First-principles data

Task: estimate the r2SCAN0 result for Ga2SiSe [I-42d] (-0.5% biaxial strain in the (100) plane).
Answer: computed electronic band gap 2.56 eV

Task: estimate the evGW0@PBEsol result for Bi2BaO4 [Cmcm, orthorhombic].
Answer: computed electronic band gap 1.64 eV

Task: estimate the hybrid DFT (HSE06) result for Ga2Cu2ZrSc [P-6m2, hexagonal].
Answer: computed electronic band gap 0.00 eV

Q: What does hybrid DFT (HSE06) give for CoNiSe2 [R-3m, rhombohedral]?
A: The computed electronic band gap is 0.00 eV.

Task: estimate the hybrid DFT (HSE06) result for LuRbO2 [P63/mmc, hexagonal].
Answer: computed electronic band gap 5.17 eV

Q: What does r2SCAN+D3(BJ)-ATM give for In3MgBa2 [Cm, monoclinic]?
A: The computed electronic band gap is 0.00 eV.

Task: estimate the hybrid DFT (HSE06) result for CuAu-type IrNb.
Answer: computed electronic band gap 0.00 eV
Experimentally, IrNb (phase not stated) has a band gap of 0 eV (a metal, no gap).

Task: estimate the hybrid DFT (HSE06) result for rhombohedral perovskite NbKO3.
Answer: computed electronic band gap 3.53 eV

Q: What does rVV10 give for Ti5Zn [P-6m2, hexagonal] (on the lattice of MgTi5)?
A: The computed electronic band gap is 0.00 eV.

Q: What does PBEsol+DMFT give for GaCo2Nb [I4/mmm, tetragonal]?
A: The computed electronic band gap is 0.00 eV.

Task: estimate the vdW-DF result for SnInF5 [Immm, orthorhombic].
Answer: computed electronic band gap 1.62 eV

Q: What does HISS give for In2Al5As4Bi3 [R3m, rhombohedral] (-1.6% uniaxial strain along [1-100])?
A: The computed electronic band gap is 0.00 eV.